{"formula": "amorphous HfO₂ surface with F at an areal density of 6.7 atoms/nm²", "case": "O atom (bonded to H and O, and to Hf of the surface; donating an H bond to F; one of 2 alike) of intact adsorbed H2O2, adsorbed at an areal density of 0.84/nm²", "xc": "r2SCAN on r2SCAN+rVV10 geometries", "remark": "one small patch, and a learned potential made the glass; the surface is metastable, as it has a lower form; a bond of the surface opens", "Bader atomic charge q(O) in the electronic ground state [e]": -0.70, "CLS_max − CLS_min for O 1s over like atoms (initial state) [eV]": 0.23}
{"formula": "bare monoclinic ZrO2(-111)", "case": "surface O atom (bonded to 2 Zr, and to W of the adsorbate; 0.2 Å above the adsorbate-free surface's top heavy atom) beside reacted WCl6 (split into Cl5W (on O and Zr) and Cl (on Zr)), coverage 0.75 per nm²", "xc": "r2SCAN on r2SCAN+rVV10 geometries", "remark": "other products may be lower; less sure, as electrons probably drifted into a level that the hole pulls down", "Bader charge of O with the core hole (hole charge included) [e]": -0.71}